First-principles data

Calculations on the (100) surface of HfIr8 (space group I4/mmm) (8.2 Å film) with PBEsol yield a surface energy of 3.30 J m⁻².

With HSE06, we obtain for a (001) slab of scheelite-type lithium scandium tetrafluoride (7.5 Å film) a surface energy of 0.36 J m⁻².

With MEAM (force field), we obtain for a (100) slab of Mn₂Fe₂Co₃ (space group Imm2) (3.6 Å film) a surface energy of 2.01 J m⁻².

Calculations on the (001) surface of Ta5Nb6Pd (space group Immm) (13.7 Å film) with MACE-MPA-0 (machine-learned potential) yield a surface energy of 2.35 J m⁻².

Calculations on the (100) surface of MgCdZnS3 (space group Imm2) (7.9 Å film) with PET-OMat-S+D3(BJ) (machine-learned potential) yield a surface energy of 0.64 J m⁻².

With MACE-MPA-0 (machine-learned potential), we obtain for the (10-10) surface of Y2MnGa3 (space group P63/mmc) (14.3 Å film) a surface energy of 1.10 J m⁻².

Calculations on a (112̄0) slab of ordered ScTe₀.₅Se₀.₅ (space group P6₃/mmc) (3.9 Å film) with PET-OMat-S (machine-learned potential) yield a surface energy of 0.49 J m⁻².

With PET-OMat-S (machine-learned potential), we obtain for a (311) slab of Pd₃In (space group Pm3̄m) (6.0 Å film) a surface energy of 1.28 J m⁻².

Calculations on a (101̄0) slab of AlGeO₃ (space group P3̄1m) (8.4 Å film) with vdW-DF (remark: doubtful: it includes the strain energy of another functional's geometry) yield a surface energy of 1.39 J m⁻².

With EAM (force field), we obtain for a (110) slab of Ti₄Co₅Cu (space group P4/mmm) (8.4 Å film) a surface energy of 1.70 J m⁻².

With LDA, we obtain for a (110) slab of Y₂CoZn (space group Fm3̄m) (9.6 Å film) (remark: doubtful: it includes the strain energy of another functional's geometry) a surface energy of 1.24 J m⁻².

Calculations on the (110) surface of CaZn2Al2 (space group P4/nmm) (4.1 Å film) with r²SCAN yield a surface energy of 1.04 J m⁻².

With HSE06, we obtain for the (001) surface of LaAgZn2 (space group Pnma) (5.1 Å film) (remark: doubtful: it includes the strain energy of another functional's geometry) a surface energy of 0.94 J m⁻².

With SOGGA, we obtain for a (101̄0) slab of layered LiMoO₂ (space group R3̄m) (8.0 Å film) (remark: doubtful: it includes the strain energy of another functional's geometry) a surface energy of 1.93 J m⁻².

With HSE06, we obtain for a (112̄0) slab of ordered Sn₀.₅Ge₁.₅C (space group P3m1) (7.2 Å film) (remark: doubtful: it includes the strain energy of another functional's geometry) a surface energy of 1.00 J m⁻².

Calculations on a (100) slab of AgCd₂AlO₄ (space group I4̄2m) (12.6 Å film) with r²SCAN yield a surface energy of 1.32 J m⁻².

Calculations on the (11-20) surface of NaLuSe2 (space group R-3m) (8.0 Å film) with PET-OMAD-S (machine-learned potential) yield a surface energy of 0.62 J m⁻².

With PBEsol, we obtain for a (010) slab of α-osmium tetraphosphide (space group P2₁/c) (9.3 Å film) a surface energy of 1.73 J m⁻².

With N12, we obtain for the (11-20) surface of RbGaSbH (space group P3m1) (10.9 Å film) (remark: doubtful: it includes the strain energy of another functional's geometry) a surface energy of 0.30 J m⁻².

Calculations on the (110) surface of CaBiS2Br (space group C2/m) (7.7 Å film) with r²SCAN yield a surface energy of 0.40 J m⁻².

Calculations on a (001) slab of wolframite-type gallium tantalate (space group P2/c) (9.9 Å film) with SCAN+rVV10 (remark: doubtful: it includes the strain energy of another functional's geometry) yield a surface energy of 1.77 J m⁻².

Calculations on the (100) surface of GdScSi (space group I4/mmm) (8.3 Å film) with PBEsol+SOC yield a surface energy of 1.38 J m⁻².

Calculations on a (100) slab of CaPt₂AlSi (space group P4/nmm) (16.5 Å film) with PBEsol yield a surface energy of 1.23 J m⁻².

With r2SCAN+D3(BJ)-ATM, we obtain for the (10-10) surface of Zr3Au3Cu2 (space group P-62m) (11.9 Å film) a surface energy of 1.94 J m⁻².